Rb2AcPaTe4 [P2/m] by r²SCAN+rVV10 => magnetization M 0.00 Bohr magnetons per atom
Ba2NpVO6 [Fm-3m] by r2SCAN meta-GGA => magnetization M 0.00 Bohr magnetons per atom
La3FeBi [Amm2] by r²SCAN+rVV10 => magnetization M 0.00 Bohr magnetons per atom
TiCrAs [Pnma] by r2SCAN meta-GGA => magnetization M 0.00 Bohr magnetons per atom
MgCr2B6 [Immm] by r2SCAN meta-GGA => magnetization M 0.00 Bohr magnetons per atom
Lu3Mn3Ga2Si [P-62m] by r2SCAN meta-GGA => magnetization M 0.00 Bohr magnetons per atom
Ba6Ge2O [P21/c] by r2SCAN meta-GGA => magnetization M 0.00 Bohr magnetons per atom
La3Co4P4 [Immm] by r2SCAN meta-GGA => magnetization M 0.00 Bohr magnetons per atom
Ni5V2O8(OH)4 [C2/m] by r²SCAN+U => magnetization M 0.26 Bohr magnetons per atom
Y6Zn5 [Immm] by r2SCAN meta-GGA => magnetization M 0.03 Bohr magnetons per atom
LaEuIr2B2N2 [P4mm] by r2SCAN meta-GGA => magnetization M 0.84 Bohr magnetons per atom
Ni2CoS3 [P3m1] by r2SCAN meta-GGA => magnetization M 0.00 Bohr magnetons per atom